First-principles data

With PET-OMat-S (machine-learned potential), we obtain for the (11-20) facet of cesium scandium sulfide CsScS2 in #160 (17.2 Å film) a surface energy of 0.3 J/m2.